Crystal & Case & Method & Remark & KE of reflected H [eV] & E$_{f}$/E$_{i}$ of the scattered H [%] & Exit angle of the scattered H from the surface normal [°] & H scattering angle on reflection (0 = undeflected) [°] \\
\hline
monolayer of WSe2 & one impact of a neutral 25 eV H atom, incident along the normal, on a line that passes 0.51 Å from Se at the top and 1.48 Å from W 1.7 Å below the top, slab at 0 K & r2SCAN molecular dynamics & not checked against measurements; the pseudopotentials make the closest collision's repulsion too low; one trajectory, not a mean & 23.28 & 93.1 & 57 & 123 \\